Simulation summary

ordered Hf0.8Zr0.2Se2 (C2/m), 2D sheet, thickness 1 layer
functional: PBE+D3(BJ)
remark: doubtful
electron effective mass: 0.32 m₀

Zn2MgCdO4 (Amm2)
functional: DFT (PBE)
electron effective mass: 0.19 m₀

HfZrTiGeO8 (I-4)
functional: DFT (PBE)
electron effective mass: 2.39 m₀

SnGe2N4 (Pm)
functional: r2SCAN meta-GGA
electron effective mass: 0.20 m₀

AlGa2PAs2 (P3m1)
functional: DFT (PBEsol)
electron effective mass: 0.07 m₀

Cs2SnPbCl3Br3 (Pm)
functional: SCAN
electron effective mass: 0.23 m₀

3R-WS2 (R3m)
functional: rev-vdW-DF2
electron effective mass: 0.56 m₀

In3AlGa2Se6 (Cm)
functional: r²SCAN+rVV10
remark: doubtful: it relaxed to a cell whose proportions differ from the given one's by over 8%
electron effective mass: 0.25 m₀